Simulation summary

| compound | space group | case | functional | remark | result |
|---|---|---|---|---|---|
| W2N | I41/amd | randomly placed Al atoms on W sites, 3.1 per 100 lattice sites, or 5% of the W sites | PBEsol | - | g(E_F), electronic density of states per atom at the Fermi level 0.50 states/(eV atom) |
| gaseous W(CH3)F5 | - | - | ωB97X-D3(BJ) | - | magnitude of the dipole moment 1.99 D |
| rutile-type TiO2 with 2 substitutional Al on the Ti sublattice and 1 vacancy on the O sublattice per 16-formula-unit cell | - | (110) epilayer, +1% biaxial strain, most stable atomic arrangement identified, sp. gr. Cm | LDA | not checked against measurements; the rutile cell can't hold a distortion that may lower it; for one orientation of the dopants | strain energy relative to the unstrained cell 10.0 meV per formula unit; average in-plane stress σ_avg (> 0 for tension) 5.0 GPa |
| antipolar o-HfO2 (Pbca) with Ti substituted at 6.25% of the cation sites | - | on a (111) polar-phase template at +2% epitaxial strain, in its own energetically favored orientation, one Hf30Ti2O64 quasirandom configuration | LDA | not checked against measurements | shortest axis of the pseudocubic unit cell 4.982 Å; median of the three pseudocubic lattice parameters 5.024 Å; longest pseudocubic lattice parameter 5.207 Å |
| Sc dopant on the Hf site at the 180° (100) domain wall in orthorhombic Pca2_1 HfO2 | - | with the tetragonal pattern reversed and the polar layers in register, charge -1, defect at (0, 0, 0) of the non-polar parent's cell, one defect per 51 Å² of wall, wall moving with oxygen crossing the cation plane | r²SCAN on r²SCAN+rVV10 geometries | not checked against measurements | E_b of the pristine domain wall (same wall area) 0.090 eV |
| the reaction Al(CH3)2ClF* + TiF3* → Ti(CH3)F3* + Al(CH3)ClF* on Al-terminated γ-TiAl(110) | - | - | optB88-vdW//rev-vdW-DF2 | this method puts whole depositions too far uphill | reaction energy for separately adsorbed reactants and products -0.56 eV |
| reaction SiCl3Br(g) + e⁻ → SiCl3⁻(g) + Br(g) | - | - | PBE0-D3(BJ)//ωB97X-D3(BJ) | not checked against measurements | thermochemical threshold E_th(0 K) 1.04 eV |
| nitrogen substituting for oxygen together with added fluorine near the amorphous Al2O3/amorphous InGaZnO4 interface | - | a-InGaZnO4 side of interface 1, d = 2.5 Å | HSE06 | one site in one model; includes a wider rearrangement of the stack; an unsure charge correction; not checked against measurements | fluorine binding energy with respect to interstitial F 6.3 Å into amorphous InGaZnO4 (positive = bound), Fermi level at the conduction-band minimum of amorphous InGaZnO4 0.59 eV |